DFT results

formula, symmetry, case, functional, remark, result
Cr₄Ga, "I4/m, no. 87", -, SevenNet-l3i5 (machine-learned potential), -, B0 171 GPa
GaNiPtSc, "P6₃mc, no. 186", -, r2SCAN, -, formation energy -0.86 eV/atom
SrMg2Au4Al, R-3m, "(10-10) surface, 5.2 Å film", HSE06, -, DOS within ~0.2 eV of EF 0.331 states/eV per atom
Ge₆Ti₅Zr₅, "Amm2, no. 38", "neutral Ti-site vacancy (V_{Ti}) (5-fold site), 32-atom cell, from the pure elements", r2SCAN, -, formation energy E_f 2.92 eV
Cu₂MgZn₄(0001) slab, "R-3m, no. 166", 6.2 Å film, PBEsol, -, surface energy per unit area 1.18 J/m2
wurtsalt N₂ZnZr(11-20) slab, -, 6.5 Å film, r2SCAN+rVV10, -, E_vac − E_CBM 2.09 eV
HfMnSb₂(10-10) slab, "P-3m1, no. 164", 3.4 Å film, BLYP, doubtful: it includes the strain energy of another functional's geometry, surface energy per unit area 0.63 J/m2
HfTa3, P4/mmm, -, HISS, -, "DOS within ~0.4 eV of EF 1.188 states/eV per atom; mixing enthalpy (reference states: Ta and Hf, both in space group Im-3m) 109.9 meV atom⁻¹"
Cd₃Se₃TeZn, "R3m, no. 160", -, PBEsol, -, calculated max. energy gap near EF 0.486 eV; calculated E_LUMO − E_HOMO 0.486 eV
GaPd₂Sc₆Sn₃, "I4mm, no. 107", -, HSE06, -, volume per atom 20.7 Å^3/atom
CsSeTeTi, "Cc, no. 9", -, LDA, -, largest single-site spin moment (m_max) 0.709 μB
CaGe₂PdRu, "I-4m2, no. 119", -, BLYP, -, DOS within ~0.4 eV of EF 0.424 states/eV per atom
O₄TaW, "Cm, no. 8", "neutral W-site vacancy (V_{W}), 36-atom cell, from the pure elements", rev-vdW-DF2, doubtful: it includes the strain energy of another functional's geometry, formation energy E_f 3.95 eV
PtSe₃SnTe₃Zr, "Cm, no. 8", -, rVV10, -, volume per atom 27.6 Å^3/atom
dizirconium silicide, "I4/mcm, no. 140", "substitutional Ni on the Si site (Ni_{Si}), 1 in 8", PBEsol, -, DOS within ~0.4 eV of EF 0.773 states/eV per atom
LaN₂, "I4/mmm, no. 139", "substitutional C on the N site (C_{N}), 6.25% C", vdW-DF-cx, -, DOS within ~0.4 eV of EF 0.552 states/eV per atom